| formula | case | theory | remark | Zn 2p3/2 core-level shift with respect to the substrate line [eV] |
|---|---|---|---|---|
| clean wurtzite ZnO(10-10) | surface Zn atom (bonded to 3 O, and to Cl of the adsorbate; 0.1 Å above the adsorbate-free surface's top heavy atom; one of 3 alike) beside the adsorbed product of the step TiCl3* → TiCl2* + Cl* (earlier: TiCl4 dissociates at its bond to Cl), adsorbed at an areal density of 0.75/nm² | HSE06 ΔSCF on r²SCAN+rVV10 geometries | its lab check passed, but had no case like this; the product may have lower forms | 0.64 |